formula & symmetry & case & theory & remark & result \\
\hline
Ba$_{2}$Cl$_{2}$PTl & P$\bar{6}$m2, #187 & +4.5% (0001) biaxial strain & r2SCAN & doubtful & hole effective mass m$_{h}$* harmonically averaged over directions 2.848 m0 \\
C19Cr2Fe3O19Sb2 & P-1 & -3% uniaxial strain along [010] & LDA & doubtful & hole effective mass m$_{h}$* harmonically averaged over directions 3.944 m0 \\
Ba3MgTa2O9 & P-3m1 & at 9 GPa & AM05 & doubtful & hole effective mass m$_{h}$* harmonically averaged over directions 1.220 m0 \\
Sn3Br4I2 & P-3m1 & +2% biaxial strain in the (0001) plane, other dimensions held & r2SCAN+rVV10 & - & hole effective mass m$_{h}$* harmonically averaged over directions 1.188 m0; strain energy 3.520 meV/atom; mean in-plane stress (negative in compression) 0.793 GPa \\
CsGaSe$_{3}$ & Cc, #9 & - & AK13 & - & hole effective mass m$_{h}$* harmonically averaged over directions 3.346 m0 \\
HfS$_{2}$ & P4$_{2}$/nmc, #137 & - & TASK & - & hole effective mass m$_{h}$* harmonically averaged over directions 0.471 m0 \\
NaBa2O6Br & Fm-3m & - & rSCAN & doubtful & hole effective mass m$_{h}$* harmonically averaged over directions 1.929 m0 \\
BrCrS & C2/m, #12 & - & HSE06 & doubtful & hole effective mass m$_{h}$* harmonically averaged over directions 1.255 m0 \\
ClO$_{6}$RhSr & P312, #149 & - & PBEsol & - & hole effective mass m$_{h}$* harmonically averaged over directions 1.660 m0 \\
C$_{2}$H$_{7}$N$_{3}$S$_{2}$ & P$\bar{1}$, #2 & - & PBEsol+D3 & doubtful & hole effective mass m$_{h}$* harmonically averaged over directions 3.836 m0 \\
LaO$_{2}$ScSe & Cmcm, #63 & - & r2SCAN & doubtful & hole effective mass m$_{h}$* harmonically averaged over directions 0.690 m0 \\
Ga2Al4P5As & Cm & +3% biaxial strain in the (001) plane, other dimensions held & PBEsol & - & hole effective mass m$_{h}$* harmonically averaged over directions 0.273 m0; strain energy 21.37 meV/atom; mean in-plane stress (negative in compression) 5.231 GPa \\
AgCN & P6mm, #183 & - & LDA & - & hole effective mass m$_{h}$* harmonically averaged over directions 1.390 m0 \\
A-type O$_{3}$Y$_{2}$ & P$\bar{3}$m1, #164 & -3% uniaxial deformation along [11$\bar{2}$0] & GLLB-SC & - & hole effective mass m$_{h}$* harmonically averaged over directions 1.118 m0 \\
AsLaS$_{4}$ & I4$_{1}$/a, #88 & - & TASK & - & hole effective mass m$_{h}$* harmonically averaged over directions 1.031 m0 \\
CoPtF6 & P-31c & - & PBEsol & doubtful: the gap is so narrow that the bands may be inverted & hole effective mass m$_{h}$* harmonically averaged over directions 2.929 m0 \\